First-principles data

Q: What does r2SCANh+SOC give for Ba2CuAgCd2S5 [Cm] (+1.5% biaxial strain in the (001) plane)?
A: The computed energy gap is 1.92 eV.

Q: What does B3LYP give for trigonal SrAg2Se2 [P-3m1]?
A: The computed energy gap is 1.84 eV.

Task: estimate the SCAN result for HfAuLi2 [F-43m].
Answer: computed energy gap 0.00 eV

Q: What does r2SCAN+SOC give for hexagonal SrZnGa4 [P6/mmm]?
A: The computed energy gap is 0.00 eV.

Task: estimate the HSE result for tetragonal ordered Mg0.75Zn0.25Se [I-42m].
Answer: computed energy gap 3.26 eV

Q: What does WC give for CaRhP [P63/mmc]?
A: The computed energy gap is 0.00 eV.

Task: estimate the rev-vdW-DF2 result for Nb2AlC [R3m] (on the lattice of Nb2GaC).
Answer: computed energy gap 0.00 eV
As measured, unstrained Nb2AlC (MAX phase, P63/mmc) has a band gap of 0 eV (a metal, no gap).

Q: What does HSE12s give for Cd5ZnSSe5 [R3] (-1% biaxial strain in the (0001) plane)?
A: The computed energy gap is 1.85 eV.